{"compound": "CH₃CH₂I(ads) on N(CH₃)₂-precovered Mo(110) with a N(CH₃)₂ areal density of 4.5 × 10^14 cm⁻²", "system": "1.12 nm² cell", "method": "r²SCAN+rVV10//rev-vdW-DF2", "remark": "the same calculation in rev-vdW-DF2 missed its lab check on clean surfaces; the program warned about an electronic state; the layer rearranges into a higher form than its reference, and a lower one may exist", "E_ads (negative if bound) [eV]": -0.71, "ΔΔE_ads vs. clean surface (positive = weaker binding) [eV]": 0.84}
{"compound": "WF₆ on an initially clean (110) surface of GaP", "system": "coverage 0.80 per nm², intact", "method": "HSE06-D3//r²SCAN+rVV10", "remark": "the same calculation in r2SCAN+rVV10 missed its lab check", "adsorption energy E_ads (negative = exothermic) [eV]": -0.76}
{"compound": "CH₃CH(CH₃)NC(CH₃)NC(CH₃)CH₃* on Al-terminated NiAl(100)", "method": "rev-vdW-DF2", "remark": "this method missed its lab check", "E_ads (negative if bound) [eV]": -3.55, "formation energy E_f with respect to gaseous CH₄, NH₃ and H₂ [eV]": 4.34}
{"compound": "Si3H8 adsorbed on Co/Si-terminated CoSi(100) precovered with 3.4 CO per nm²", "system": "1.17 nm² cell", "method": "rev-vdW-DF2", "remark": "this method missed its lab check on clean surfaces; it may split as it lands", "E_ads (negative if bound) [eV]": -2.42}
{"compound": "AlH3(N(CH3)3) adsorbed on Ru(0001) precovered with 3.1 Me-amd per nm²", "system": "1.59 nm² cell, Me-amd: N,N'-dimethylacetamidinate", "method": "r²SCAN+rVV10//rev-vdW-DF2", "remark": "the same calculation in rev-vdW-DF2 missed its lab check on clean surfaces", "E_ads (negative if bound) [eV]": -2.88}
{"compound": "H₂O on Cp-precovered Rh(111) (1.9 Cp/nm²)", "system": "1.57 nm² cell", "method": "rev-vdW-DF2", "remark": "this method missed its lab check on clean surfaces", "E_ads (negative if bound) [eV]": -0.41}
{"compound": "tBuNH2 adsorbed on bare monoclinic ZrO2(-111)", "system": "coverage 0.75 per nm², intact", "method": "rev-vdW-DF2//r²SCAN+rVV10", "adsorption energy E_ads (negative = exothermic) [eV]": -1.45}
{"compound": "CH₄ on GaN(101̄0) with every surface Ga bonded to one F and every surface N bonded to one H", "system": "coverage 1.01 per nm², intact", "method": "ωB97M-V//r²SCAN+rVV10", "remark": "not checked against measurements", "adsorption energy E_ads (negative = exothermic) [eV]": -0.25}
{"compound": "SiMe3(NHSiMe3) adsorbed on bare monoclinic HfO2(001)", "system": "coverage 0.95 per nm², intact", "method": "rev-vdW-DF2//r²SCAN+rVV10", "remark": "not checked against measurements; the surface is metastable, as it has a lower form; at best metastable, as a reacted form is lower in r2SCAN+rVV10; a bond of the surface opens", "adsorption energy E_ads (negative = exothermic) [eV]": -1.16}
{"compound": "GeH₄ adsorbate on Si(111) with a complete Si–Cl termination layer", "system": "coverage 0.87 per nm², intact", "method": "rev-vdW-DF2//r²SCAN+rVV10", "remark": "not checked against measurements", "adsorption energy E_ads (negative = exothermic) [eV]": -0.14}
{"compound": "NH₃ adsorbed on the Ir(211) surface with 1.6 preadsorbed acetylacetonate ligands per nm²", "system": "1.82 nm² cell, acac: acetylacetonate", "method": "RPBE//rev-vdW-DF2", "remark": "the same calculation in rev-vdW-DF2 missed its lab check on clean surfaces; the layer rearranges into a lower form than its reference; the search may have missed a lower arrangement of the layer", "E_ads (negative if bound) [eV]": -0.86}
{"compound": "dicobalt hexacarbonyl tert-butylacetylene adsorbed on a free monolayer of WS2", "system": "coverage 0.72 per nm², intact", "method": "HSE06-D3//r²SCAN+rVV10", "remark": "not checked against measurements", "adsorption energy E_ads (negative = exothermic) [eV]": -1.18}
{"compound": "GaMe3 adsorbed on GaAs(100)-(2×2), ending in As-S pairs", "system": "coverage 0.78 per nm², intact", "method": "RPBE-D3//r²SCAN+rVV10", "remark": "not checked against measurements; at best metastable, as a reacted form is lower in r2SCAN+rVV10", "adsorption energy E_ads (negative = exothermic) [eV]": -0.73}
{"compound": "SiH₃N(CH₃)₂ adsorbed on Si-terminated NbSi₂(101̄2) precovered with 5.2 I per nm²", "system": "1.53 nm² cell", "method": "rev-vdW-DF2", "remark": "this method missed its lab check on clean surfaces; an adsorbed state may be short-lived", "E_ads (negative if bound) [eV]": -0.75}
{"compound": "Si3H8 adsorbed on Ni/Si-terminated NiSi(111) precovered with 1.9 Me-amd per nm²", "system": "1.54 nm² cell, Me-amd: N,N'-dimethylacetamidinate", "method": "optB88-vdW//rev-vdW-DF2", "remark": "the same calculation in rev-vdW-DF2 missed its lab check on clean surfaces; the layer rearranges into a higher form than its reference, and a lower one may exist; an adsorbed state may be short-lived; it may split as it lands; the search may have missed a lower arrangement of the layer", "E_ads (negative if bound) [eV]": -0.68}
{"compound": "Zr(NEtMe)4 adsorbed on bare rutile TiO2(110)", "system": "coverage 0.65 per nm², intact", "method": "rev-vdW-DF2//r²SCAN+rVV10", "remark": "not checked against measurements; partly dissociated, with a bond stretched by over 18%; depends on the slab's thickness; at best metastable, as a reacted form is lower in r2SCAN+rVV10; a bond of the surface opens", "adsorption energy E_ads (negative = exothermic) [eV]": -1.43}
{"compound": "Si2Cl6 adsorbed on Si-terminated CoSi2(111) precovered with 16.1 Si per nm²", "system": "1.12 nm² cell", "method": "r²SCAN+rVV10//rev-vdW-DF2", "remark": "the same calculation in rev-vdW-DF2 missed its lab check on clean surfaces", "E_ads (negative if bound) [eV]": -0.49, "ΔΔE_ads vs. clean surface (positive = weaker binding) [eV]": 0.02}
{"compound": "RuCp2 adsorbed on amorphous Ta2O5 with 4.7 OH per nm²", "system": "coverage 0.79 per nm², intact", "method": "RPBE-D3//r²SCAN+rVV10", "remark": "not checked against measurements; one small patch, and a learned potential made the glass; the surface is metastable, as it has a lower form", "adsorption energy E_ads (negative = exothermic) [eV]": -1.10}
{"compound": "clean (110) surface of niobium with adsorbed chlorotrimethylsilane", "system": "coverage 0.81 per nm², intact", "method": "rev-vdW-DF2", "remark": "the same calculation in r2SCAN+rVV10 missed its lab check; at best metastable, as a reacted form is lower in r2SCAN+rVV10", "adsorption energy E_ads (negative = exothermic) [eV]": -0.68}
{"compound": "MoO₂Cl₂/Mo₃Si(110) (Si-terminated, Si precoverage 8.9 nm⁻²)", "system": "1.35 nm² cell", "method": "r²SCAN+rVV10//rev-vdW-DF2", "remark": "the same calculation in rev-vdW-DF2 missed its lab check on clean surfaces; an adsorbed state may be short-lived", "E_ads (negative if bound) [eV]": -2.99}
{"compound": "trisilylamine adsorbed on bare bixbyite Y2O3(111)", "system": "coverage 0.52 per nm², intact", "method": "r²SCAN+rVV10", "remark": "not checked against measurements; at best metastable, as a reacted form is lower in r2SCAN+rVV10", "adsorption energy E_ads (negative = exothermic) [eV]": -2.04}
{"compound": "Cl adatom on Al/Co-terminated CoAl(110) at an initial P coverage of 5.5 nm⁻²", "system": "0.91 nm² cell", "method": "rev-vdW-DF2", "remark": "this method missed its lab check on clean surfaces", "E_ads (negative if bound) [eV]": -2.86, "ΔΔE_ads vs. clean surface (positive = weaker binding) [eV]": 0.95}
{"compound": "Ti(N(CH3)2)2Cl2 adsorbed on Si/Ti-terminated C54-TiSi2(131) (axes a < b < c)", "method": "optB88-vdW//rev-vdW-DF2", "remark": "the same calculation in rev-vdW-DF2 missed its lab check", "E_ads (negative if bound) [eV]": -3.34, "energy of formation from Ti(s), CH₄(g), NH₃(g), HCl(g) and H₂(g) [eV]": -3.60}
{"compound": "ScI₃(ads) on (Al,Sc)-terminated Al₃Sc(111) with CH₃(ads) already present at 8.6 nm⁻²", "system": "1.16 nm² cell", "method": "RPBE//rev-vdW-DF2", "remark": "the same calculation in rev-vdW-DF2 missed its lab check on clean surfaces", "E_ads (negative if bound) [eV]": -0.48}